Calculated properties

Formula, System, Method, Remark, Oxygen K-edge photoabsorption cross section at peak 1 of 3 [Mb], Peak absorption cross section at the oxygen K edge (2nd peak out of 3) [Mb], Peak absorption cross section σ_peak at the oxygen K edge (3rd peak out of 3) [Mb]
non-crystalline InGaZnO₄ formed by cooling at 270 kelvin per picosecond, "O atom (neighbours Zn at 1.91 Å (which has 4 O), Zn at 1.92 Å (4 O), Zn at 1.97 Å (4 O), Zn at 2.08 Å (4 O)), defect-free, quenched sample 2, 1 eV broadening, energy scale calibrated to ZnO's measured peak", LAK with a full core hole on r²SCAN geometries, not checked against measurements; a learned potential made the glass, 1.38, 0.71, 0.51